First-principles data

[HSE06] Rb3RhF7 (space group Cm): calculated smallest direct band-gap energy Eg,dir = 2.36 eV
[r2SCAN] Mn3Sn2Se2 (space group R-3m): volume magnetization μ0M = 0.28 T, spin polarization of the density of states at the Fermi level = -13 %
[r2SCAN+rVV10] C8H15Cl3N2O4 (space group P21): calculated energy band gap = 4.52 eV
[r2SCAN] Ca2Pt3Al9 (space group C2/c): minimum platinum–aluminum bond distance d_min = 2.57 Å, minimum calcium–aluminum bond distance d_min = 3.03 Å
[r2SCAN] BaBiO2(NO3) (space group Cm): number of electrons in occupied 2p states per N atom = 1.8, mean energy of the filled nitrogen 2p states measured from the valence band edge = -9.00 eV, number of electrons in occupied 2p states per O atom = 4.8, mean energy of the filled oxygen 2p states measured from the valence band edge = -3.26 eV
[r2SCAN] SrFeOSe (space group Pnma): electron DOS effective mass = 3.9 mₑ, effective density of states for electrons at T = 300 K = 1.9e+20 cm⁻³, gap to the next-higher conduction band in the same spin channel = 0.00 eV, effective mass (holes) = 12 mₑ, hole DOS mass mdh = 16 mₑ, valence-band effective DOS at 300 K = 1.6e+21 cm⁻³
[r2SCAN] Hf2VFe3 (space group R-3m): lightness in the CIE L*a*b* color space = 82, a* (CIELAB colour) = -1, CIELAB b* = 4, chroma C* = 4
[r2SCAN+rVV10] Rb2KInCl4 (space group P2/m): average Bader charge of Rb = 0.85 e, average Bader charge of K = 0.86 e, average Bader charge of In = 0.77 e, average Bader charge of Cl = -0.83 e
[r2SCAN] Ag2Au2Ga3 (space group C2/m): resistivity–mean free path product along the worst axis = 23.5 ×10⁻¹⁶ Ω m²
[r2SCAN] Hf5VSb2 (space group I4/mcm): average atomic basin volume of hafnium from Bader analysis = 17.9 Å3, average atomic basin volume of vanadium from Bader analysis = 19.0 Å3, average atomic basin volume of antimony from Bader analysis = 29.9 Å3
[r2SCAN+rVV10] C11H13NO2 (space group C2): ΔEf = -0.18 eV/atom
[r2SCAN] CuHg2BSe4 (space group I-4): elastic constant C11 = 92.9 GPa, elastic constant C12 = 56.7 GPa, elastic constant C13 = 56.1 GPa, elastic constant C33 = 78.9 GPa, elastic constant C44 = 33.4 GPa, elastic constant C66 = 33.1 GPa